At the SevenNet-0 (machine-learned potential) level, ordered PbSe$_{0.8}$Te$_{0.2}$ (space group R-3m) (-2% biaxial strain in the (0001) plane) (remark: without LO-TO splitting) shows a top zone-centre optical mode of 139 1/cm.
According to DFT (PBEsol), SiGeN$_2$O (space group P1) (+1.5% biaxial strain in the (001) plane) (remark: without LO-TO splitting) has a top zone-centre optical mode of 926 1/cm.
At the r2SCAN meta-GGA level, ZnHg4STe4 (space group Imm2) (remark: without LO-TO splitting) shows a top zone-centre optical mode of 223 1/cm.
At the SevenNet-l3i5 (machine-learned potential) level, CdCo$_2$Ge$_2$ (space group P-3m1) (remark: without LO-TO splitting) shows a top zone-centre optical mode of 344 1/cm.
According to r2SCAN meta-GGA, LuMoO4Br (space group P-1) (remark: without LO-TO splitting) has a top zone-centre optical mode of 959 1/cm.
According to MACE-MPA-0 (machine-learned potential), OsNb$_{11}$ (space group Immm) (at 6 GPa) (remark: without LO-TO splitting) has a top zone-centre optical mode of 244 1/cm.
According to r2SCAN meta-GGA, Cu$_2$GeTe$_3$ (space group Imm2) (-0.75% uniaxial strain along [001]) (remark: without LO-TO splitting) has a top zone-centre optical mode of 220 1/cm.
According to r2SCAN meta-GGA, Cs2BaCaZnSe4 (space group Cm) (+3% biaxial strain in the (010) plane) (remark: without LO-TO splitting) has a top zone-centre optical mode of 254 1/cm.
According to DFT (PBEsol), CrB4 (space group Immm) (remark: without LO-TO splitting) has a top zone-centre optical mode of 962 1/cm.
At the DFT (PBEsol) level, Al$_2$Ga$_2$In$_3$P$_7$ (space group R3m) (remark: without LO-TO splitting) shows a top zone-centre optical mode of 454 1/cm.
According to r2SCAN meta-GGA, WNbSiC$_3$ (space group P3m1) (+0.8% biaxial strain in the (10-10) plane) (remark: without LO-TO splitting) has a top zone-centre optical mode of 734 1/cm.
At the DFT (PBEsol) level, Cu$_3$Rh$_2$ (space group R-3m) (+1.5% biaxial strain in the (0001) plane, other dimensions held) (remark: without LO-TO splitting) shows a top zone-centre optical mode of 246 1/cm.
At the HSE06 hybrid DFT level, CsRbK2ZnSb2 (space group R3m, No. 160) (remark: without LO-TO splitting) shows a top zone-centre optical mode of 278 1/cm.
At the DFT (PBEsol) level, CdSn$_4$Te$_5$ (space group I4) (on the lattice of Sn4GeTe5) (remark: without LO-TO splitting) shows a top zone-centre optical mode of 111 1/cm.
According to GFN1-xTB (tight binding), 4H hexagonal Ag (+2% biaxial strain in the (0001) plane, other dimensions held) (remark: without LO-TO splitting) has a top zone-centre optical mode of 152 1/cm.
According to PET-OMat-S (machine-learned potential), Cd$_4$SSe$_2$Te (space group R3m) (remark: without LO-TO splitting) has a top zone-centre optical mode of 253 1/cm.